HSE06 predicts that In2Ga2As3P in R3m, no. 160 has an energy of mixing from InGaP2 and InGaAs2 in the R-3m structure of 0.917 meV/atom.